First-principles data

Within LAK + Landauer transport, the Σ13 (001) twist grain boundary in fcc Cu (remark: the same calculation in r2SCAN missed its lab check) is found to have a specific resistance of 0.110 fΩ m², a mean electron reflection probability of 10.9 % and a Landauer conductance per area of 0.9838 ×10¹⁵ S/m². Within r2SCAN + Landauer transport, the Σ13 (431)[-111] symmetric tilt grain boundary in bcc W (remark: this method missed its lab check; may not be converged) is found to have a specific resistance of 1.48 fΩ m², a mean electron reflection probability of 55.0 % and a Landauer conductance per area of 0.3709 ×10¹⁵ S/m². Within PBEsol + Landauer transport, the W/Ta(7 ML)/W heterostructure with all layers bcc (110) (ordered bottom → top, strained ≤2.7%, close-packed directions in parallel) (remark: the same calculation in r2SCAN missed its lab check on sharp joins of pure metals; an idealized interface) is found to have a specific resistance of 1.14 fΩ m², a mean electron reflection probability of 49.9 % and a Landauer conductance per area of 0.4389 ×10¹⁵ S/m². the Σ13 (111) twist grain boundary in fcc Rh was studied in LAK + Landauer transport (remark: the same calculation in r2SCAN missed its lab check), where its specific resistance equals 0.289 fΩ m², its mean electron reflection probability equals 39.2 % and its Landauer conductance per area equals 1.357 ×10¹⁵ S/m². the Σ17 (410)[001] symmetric tilt grain boundary in bcc Ta was studied in PBEsol+SOC + Landauer transport (remark: the same calculation in r2SCAN missed its lab check), where its specific resistance equals 0.592 fΩ m², its mean electron reflection probability equals 51.7 % and its Landauer conductance per area equals 0.8722 ×10¹⁵ S/m². Within PBEsol + Landauer transport, the Mo-rich antiphase boundary on (0 0 1) with displacement vector 1/3[0 0 -1] in C11b MoSi2 (remark: the same calculation in r2SCAN missed its lab check on pure metals' clean boundaries; sensitive to the cell, as the crystal has few channels) is found to have a specific resistance of 15.6 fΩ m², a mean electron reflection probability of 68.4 % and a Landauer conductance per area of 0.04396 ×10¹⁵ S/m². Within PBEsol + Landauer transport, the Cl-intercalated hcp Ru(0001) / hcp Ru(0001) junction at 7 Cl atoms per nm² (stack order bottom → top, close-packed rows ∥) (remark: the same calculation in r2SCAN missed its lab check on sharp joins of pure metals; an idealized interface) is found to have a specific resistance of 0.895 fΩ m², a mean electron reflection probability of 60.2 % and a Landauer conductance per area of 0.6724 ×10¹⁵ S/m². Within PBEsol + Landauer transport, the Σ89 (850)[001] symmetric tilt grain boundary in fcc Al (remark: the same calculation in r2SCAN missed its lab check) is found to have a specific resistance of 0.363 fΩ m², a mean electron reflection probability of 34.9 % and a Landauer conductance per area of 0.9614 ×10¹⁵ S/m². the (1 0 0) antiphase boundary with Rh excess and displacement vector 1/2[1 -1 1] in CsCl-structured RhAl was studied in r2SCAN + Landauer transport (remark: this method missed its lab check on pure metals' clean boundaries), where its specific resistance equals 5.34 fΩ m², its mean electron reflection probability equals 71.5 % and its Landauer conductance per area equals 0.1339 ×10¹⁵ S/m². the (11-22)[1-100] symmetrical tilt boundary in hexagonal close-packed zirconium was studied in PBEsol + Landauer transport (remark: the same calculation in r2SCAN missed its lab check; a lower structure may exist), where its specific resistance equals 3.08 fΩ m², its mean electron reflection probability equals 62.9 % and its Landauer conductance per area equals 0.2042 ×10¹⁵ S/m². Within LAK + Landauer transport, the bcc Mo(110) / 1 atomic plane of hcp Ti(0001) / bcc Mo(110) junction (stack given from the bottom up, 15/14/15 in-plane cell matching, maximum strain 0.9%, parallel close-packed rows) (remark: the same calculation in r2SCAN missed its lab check on sharp joins of pure metals; an idealized interface; a layer is distorted or partly rebuilt) is found to have a specific resistance of 0.790 fΩ m², a mean electron reflection probability of 46.5 % and a Landauer conductance per area of 0.5889 ×10¹⁵ S/m². the Σ85 (760)[001] symmetric tilt grain boundary in fcc Ir was studied in r2SCAN + Landauer transport (remark: this method missed its lab check; a lower structure may exist; the boundary changed form in its last relaxation; may not be converged), where its specific resistance equals 0.166 fΩ m², its mean electron reflection probability equals 25.0 % and its Landauer conductance per area equals 1.512 ×10¹⁵ S/m². Within r2SCAN + Landauer transport, the (21-34) twin boundary in WC-type MoP (remark: this method missed its lab check on pure metals' clean boundaries) is found to have a specific resistance of 1.84 fΩ m², a mean electron reflection probability of 56.7 % and a Landauer conductance per area of 0.3087 ×10¹⁵ S/m². the (20-23)[1-210] symmetrical tilt boundary in hexagonal close-packed rhenium was studied in PBEsol + Landauer transport (remark: the same calculation in r2SCAN missed its lab check), where its specific resistance equals 0.890 fΩ m², its mean electron reflection probability equals 53.7 % and its Landauer conductance per area equals 0.6036 ×10¹⁵ S/m². Within LAK + Landauer transport, the (5 1 3)//(-5 2 1) asymmetric boundary (78°) in MnP-structured NiSi (remark: the same calculation in r2SCAN missed its lab check on pure metals' clean boundaries) is found to have a specific resistance of 1.66 fΩ m², a mean electron reflection probability (incident from the (5 1 3) grain) of 50.7 %, a mean electron reflection probability (incident from the (-5 2 1) grain) of 49.7 % and a Landauer conductance per area of 0.3025 ×10¹⁵ S/m². the W(110)/2 ML Ti(0001)/W(110) (bcc/hcp/bcc) stack (stack given from the bottom up, 15/14/15 in-plane cell matching, maximum strain 1.3%, parallel close-packed rows) was studied in PBEsol + Landauer transport (remark: the same calculation in r2SCAN missed its lab check on sharp joins of pure metals; an idealized interface; a layer is distorted or partly rebuilt; its magnetic state is unsure), where its specific resistance equals 1.90 fΩ m², its mean electron reflection probability equals 62.8 % and its Landauer conductance per area equals 0.3312 ×10¹⁵ S/m². the bcc Mo(110) / about 4 Å of melt-quenched MoO3 / bcc Mo(110) junction (the lowest in energy of 3 small samples, listed from the bottom up, close-packed rows parallel) was studied in r2SCAN + Landauer transport (remark: this method missed its lab check on sharp joins of pure metals; a learned potential made the glass; the film has reacted with the leads), where its specific resistance equals 4.04 fΩ m², its mean electron reflection probability equals 82.4 % and its Landauer conductance per area equals 0.2040 ×10¹⁵ S/m². the fcc Cu(111) / Al-terminated θ-CuAl2(110) junction (stack order bottom → top, 4:1 coincidence-lattice match, strained by at most 2.7%, twist angle 28° between consecutive crystals' close-packed rows) was studied in r2SCAN + Landauer transport (remark: this method missed its lab check on sharp joins of pure metals; an idealized interface; may not be converged), where its specific resistance equals 0.706 fΩ m², its mean electron reflection probability (incident from the lower Cu) equals 47.8 %, its mean electron reflection probability (incident from the upper CuAl2) equals 34.9 % and its Landauer conductance per area equals 0.5858 ×10¹⁵ S/m². the hcp Ti(0001) / CsCl-type RuAl(110) junction (listed from the bottom up, matched at 10:6 surface cells, strained by up to 0.8%, each crystal's close-packed rows turned from the last one's by 19°) was studied in r2SCAN + Landauer transport (remark: this method missed its lab check on sharp joins of pure metals; an idealized interface; may not be converged), where its specific resistance equals 3.74 fΩ m², its mean electron reflection probability (incident from the lower Ti) equals 69.7 %, its mean electron reflection probability (incident from the upper RuAl) equals 84.9 % and its Landauer conductance per area equals 0.2064 ×10¹⁵ S/m². a pair of cubic L1_2 Al3Sc(111) leads joined through 3.5 × 10¹⁴ atoms cm⁻² of oxygen (written bottom/top, close-packed rows ∥, the two leads aligned with each other) was studied in r2SCAN + Landauer transport (remark: this method missed its lab check on sharp joins of pure metals; an idealized interface), where its specific resistance equals 1.18 fΩ m², its mean electron reflection probability equals 38.9 % and its Landauer conductance per area equals 0.3294 ×10¹⁵ S/m². Within PBEsol + Landauer transport, the hcp Ru(0001) / 7 atomic planes of bcc Mo(110) / hcp Ru(0001) junction (layers named in order from the bottom, domain matching 15:14:15 in surface cells, strain within 1.8%, close-packed rows offset in azimuth by 11° then 11° relative to the preceding layer) (remark: the same calculation in r2SCAN missed its lab check on sharp joins of pure metals; an idealized interface) is found to have a specific resistance of 1.44 fΩ m², a mean electron reflection probability of 70.4 % and a Landauer conductance per area of 0.4903 ×10¹⁵ S/m². the fcc Cu(111) / δ-Ni2Si(010) junction (listed from the bottom up, matched at 20:3 surface cells, strained by up to 2.3%, each crystal's close-packed rows turned from the last one's by 1°) was studied in LAK + Landauer transport (remark: the same calculation in r2SCAN missed its lab check on sharp joins of pure metals; an idealized interface; may not be converged), where its specific resistance equals 0.982 fΩ m², its mean electron reflection probability (incident from the lower Cu) equals 61.0 %, its mean electron reflection probability (incident from the upper Ni2Si) equals 24.4 % and its Landauer conductance per area equals 0.4353 ×10¹⁵ S/m². the fcc Cu(111)/hcp Ti(0001)/fcc Cu(111) junction with 7 atomic layers of Ti (written from the bottom layer up, lattice-matched with 4:3:4 surface cells, strains up to 0.4%, close-packed rows misoriented by 30° at the lower interface and 30° at the upper, upper lead a twin of the lower) was studied in PBEsol + Landauer transport (remark: the same calculation in r2SCAN missed its lab check on sharp joins of pure metals; an idealized interface), where its specific resistance equals 6.23 fΩ m², its mean electron reflection probability equals 87.4 % and its Landauer conductance per area equals 0.1402 ×10¹⁵ S/m². the Si-terminated fluorite CoSi2(111)/C/Si-terminated fluorite CoSi2(111) junction with 8.2 C atoms/nm² (written bottom/top, close-packed rows ∥, the two leads aligned with each other) was studied in PBEsol + Landauer transport (remark: the same calculation in r2SCAN missed its lab check on sharp joins of pure metals; an idealized interface), where its specific resistance equals 0.991 fΩ m², its mean electron reflection probability equals 45.3 % and its Landauer conductance per area equals 0.4573 ×10¹⁵ S/m². the Ti-terminated rock-salt TiN(111) / fcc Ir(111) junction (listed from the bottom up, matched at 13:16 surface cells, strained by up to 0.4%, each crystal's close-packed rows turned from the last one's by 14°) was studied in r2SCAN + Landauer transport (remark: this method missed its lab check on sharp joins of pure metals; an idealized interface), where its specific resistance equals 0.855 fΩ m², its mean electron reflection probability (incident from the lower TiN) equals 49.5 %, its mean electron reflection probability (incident from the upper Ir) equals 64.6 % and its Landauer conductance per area equals 0.6675 ×10¹⁵ S/m². Within r2SCAN + Landauer transport, the (1 1 1) antiphase boundary with Al excess and displacement vector 1/2[1 -1 1] in CsCl-structured NiAl (remark: this method missed its lab check on pure metals' clean boundaries) is found to have a specific resistance of 0.277 fΩ m², a mean electron reflection probability of 23.0 % and a Landauer conductance per area of 0.8309 ×10¹⁵ S/m². the CsCl-type RuAl (-2 2 7)/(-5 5 3) asymmetric tilt GB (θ = 45.0° about [110]) was studied in r2SCAN + Landauer transport (remark: this method missed its lab check on pure metals' clean boundaries; a lower structure may exist), where its specific resistance equals 1.43 fΩ m², its mean electron reflection probability (incident from the (-2 2 7) grain) equals 65.2 %, its mean electron reflection probability (incident from the (-5 5 3) grain) equals 66.7 % and its Landauer conductance per area equals 0.4599 ×10¹⁵ S/m². Within PBEsol + Landauer transport, 7 atomic layers of Ta-terminated rocksalt TaN(111) between CsCl-type RuSi(110) leads (layers named in order from the bottom, domain matching 8:11:8 in surface cells, strain within 3.6%, close-packed rows offset in azimuth by 8° then 8° relative to the preceding layer) (remark: the same calculation in r2SCAN missed its lab check on sharp joins of pure metals; an idealized interface) is found to have a specific resistance of 5.94 fΩ m², a mean electron reflection probability of 70.9 % and a Landauer conductance per area of 0.1194 ×10¹⁵ S/m². the L12 Al3Sc(111) / 7 atomic planes of N-terminated rock-salt TaN(111) / L12 Al3Sc(111) junction (bottom/middle/top, surface cell ratio 4:13:4, ε_max = 2.1%, in-plane rotation of close-packed rows between adjacent crystals 14° (lower interface), 14° (upper interface), leads co-oriented) was studied in LAK + Landauer transport (remark: the same calculation in r2SCAN missed its lab check on sharp joins of pure metals; an idealized interface), where its specific resistance equals 11.9 fΩ m², its mean electron reflection probability equals 86.5 % and its Landauer conductance per area equals 0.07269 ×10¹⁵ S/m². the C11b MoSi2(110) / about 5 Å of melt-quenched TiN / C11b MoSi2(110) junction (energetically most favorable of 3 small supercell samples, bottom-to-top layer order, in-plane alignment with close-packed rows parallel) was studied in PBEsol + Landauer transport (remark: the same calculation in r2SCAN missed its lab check on sharp joins of pure metals; a learned potential made the glass; the film has reacted with the leads; sensitive to the cell, as the crystal has few channels), where its specific resistance equals 17.6 fΩ m², its mean electron reflection probability equals 68.3 % and its Landauer conductance per area equals 0.03878 ×10¹⁵ S/m². Within PBEsol+SOC + Landauer transport, the C11b WSi2 (1 -1 0)/(5 -1 -12) 70° asymmetric grain boundary (remark: the same calculation in r2SCAN missed its lab check on pure metals' clean boundaries; sensitive to the cell, as the crystal has few channels) is found to have a specific resistance of 12.5 fΩ m², a mean electron reflection probability (incident from the (1 -1 0) grain) of 61.5 %, a mean electron reflection probability (incident from the (5 -1 -12) grain) of 68.5 % and a Landauer conductance per area of 0.05178 ×10¹⁵ S/m². the Al-terminated θ-CuAl2(110) / 7 atomic planes of Ti-terminated rock-salt TiN(111) / Al-terminated θ-CuAl2(110) junction (layers named in order from the bottom, domain matching 7:19:7 in surface cells, strain within 1.8%, close-packed rows offset in azimuth by 10° then 10° relative to the preceding layer) was studied in PBEsol + Landauer transport (remark: the same calculation in r2SCAN missed its lab check on sharp joins of pure metals; an idealized interface; may not be converged), where its specific resistance equals 5.04 fΩ m², its mean electron reflection probability equals 82.4 % and its Landauer conductance per area equals 0.1636 ×10¹⁵ S/m².